Simulation summary

Q: What does r2SCAN give for Y2Pt2In in P4/mbm?
A: The density ρ is 10.31 g/cm^3, the E_hull (compound itself excluded from the hull) is 31 meV per atom, the cohesive energy is 5.59 eV atom⁻¹ and the electronic density of states at the Fermi level N(EF) is 0.59 per eV per atom.

Task: estimate the BEEF-vdW result for CaEuNH in #166 (remark: the magnetic order is undecided).
Answer: net magnetic moment μ 1.75 μB/atom

Q: What does r2SCAN give for Ti2SiO5 in #141?
A: The ΔEf is -3.09 eV atom⁻¹.

Q: What does r2SCAN give for TlGa2ClF6 in Cm?
A: The net magnetic moment μ is 0.00 μB/atom.

Task: estimate the r²SCAN+rVV10 result for Rb3VO(CO3)(O2)2 in #8.
Answer: ΔEf -1.84 eV atom⁻¹

Q: What does r2SCAN give for Na2CaCu3O6 in #2?
A: The maximum on-site magnetic moment is 0.58 Bohr magnetons, the Js is 0.00 T and the energy advantage of parallel spin alignment over the best alternative arrangement is -3 meV per magnetic atom.

Q: What does HSE06 give for Ba2MnTeO6 in #225?
A: The ΔEf is -2.17 eV atom⁻¹.

Q: What does HSE06 give for KNbO3 in Ima2?
A: The theoretical smallest direct band-gap energy Eg,dir is 5.02 eV.

Q: What does HSE06 give for rock-salt NaCl in Fm-3m?
A: The theoretical smallest direct band-gap energy Eg,dir is 6.56 eV.
Experimentally, NaCl (Fm-3m) has a band gap of 8.5 eV (NaCl structure, approximate value).

Q: What does r2SCAN give for thortveitite-type Ca2As2O7?
A: The V/N is 14.4 Å³ per atom.

Task: estimate the DD-r²SCANH with spin-orbit coupling result for HfB2O5 in I41/amd.
Answer: DD-r2SCANH minimum direct gap minus fundamental gap 0.00 eV

Task: estimate the r2SCAN result for Pa2Os2Ir4B in #139.
Answer: V/N 15.7 Å³ per atom

Task: estimate the r2SCAN result for Lu2ReO5 in I4/m.
Answer: ΔEf -3.00 eV atom⁻¹

Q: What does HSE06 give for La2Hf5O13 in #1?
A: The theoretical smallest direct band-gap energy Eg,dir is 5.59 eV.

Q: What does HSE06 give for Ba2CuZn2As3 in #194?
A: The theoretical smallest direct band-gap energy Eg,dir is 0.49 eV, the density ρ is 5.82 g/cm^3 and the E_hull (compound itself excluded from the hull) is 15 meV per atom.

Task: estimate the r²SCAN+U result for Mn3Cr2F12 in #148.
Answer: density ρ 3.84 g/cm^3 and E_hull (compound itself excluded from the hull) 63 meV per atom

Task: estimate the r²SCAN+rVV10 result for CsAu3Tl2Sb2 in #166 (treated as non-magnetic).
Answer: modulus of elasticity in shear 5 GPa and Young's modulus of elasticity 15 GPa

Q: What does HSEsol give for double perovskite Ba2MgTeO6?
A: The ΔEf is -2.45 eV atom⁻¹.

Q: What does r2SCAN give for LaHg2 in #191?
A: The bulk modulus is 57 GPa.

Task: estimate the r2SCAN result for ordered MnCo2Sb0.5As0.5 in #123.
Answer: ΔEf -0.17 eV atom⁻¹

Task: estimate the r2SCAN result for V3SnN in #167.
Answer: V/N 13.6 Å³ per atom

Task: estimate the r2SCAN result for Ba5Ta4S15 in #15.
Answer: ΔEf -1.75 eV atom⁻¹

Task: estimate the r²SCAN+rVV10 result for AgSbI4 in #10.
Answer: V/N 36.5 Å³ per atom

Task: estimate the r²SCAN+rVV10 result for Fe2AsSe3 in #12 (treated as non-magnetic).
Answer: ΔEf -0.28 eV atom⁻¹

Task: estimate the r2SCAN result for Ti2NiPt in #25.
Answer: density ρ 9.99 g/cm^3, E_hull (compound itself excluded from the hull) 72 meV per atom, cohesive energy 5.59 eV atom⁻¹ and electronic density of states at the Fermi level N(EF) 0.84 per eV per atom

Q: What does r2SCAN give for ordered CsIn0.5Ga0.5Te2 in #121?
A: The density ρ is 5.07 g/cm^3 and the E_hull (compound itself excluded from the hull) is 30 meV per atom.

Q: What does PBE give for H3BO3 in #175?
A: The ΔEf is -1.55 eV atom⁻¹.
As measured, H3BO3 (P-1) has a formation enthalpy of -1094 kJ/mol.

Task: estimate the r²SCAN+rVV10 result for TiTcI2Cl6 in #65.
Answer: theoretical VBM–CBM gap 0.22 eV

Q: What does r²SCAN+U+rVV10 give for Rb2CoCl6 in #225?
A: The ΔEf is -1.31 eV atom⁻¹.

Q: What does r²SCAN+rVV10 give for BiAlTe3 in #160?
A: The density ρ is 6.02 g/cm^3, the E_hull (compound itself excluded from the hull) is 55 meV per atom and the cohesive energy is 3.10 eV atom⁻¹.

Q: What does r2SCAN give for Ba3SiO3 in #125?
A: The V/N is 21.8 Å³ per atom.

Task: estimate the HSE06 result for Cs2KGaF6 in Fm-3m.
Answer: ΔEf -2.94 eV atom⁻¹